DFT results

| Formula | Symmetry | Case | Theory | Density of states within about 0.2 eV of the Fermi energy [states/eV per atom] |
|---|---|---|---|---|
| TiCoNiZn | F-43m | (110) surface, 8.1 Å film | DFT (LDA) | 0.725 |
| V5Sn (100) | No. 65 | 6.5 Å thick film | DFT-PBEsol | 1.298 |
| RhIr2Te6 | C2/m | (110) surface, 7.9 Å film | DFT-r2SCAN | 0.621 |
| TiV3C2P2 (11-20) | No. 156 | 7.6 Å thick film | DFT-r2SCAN | 0.624 |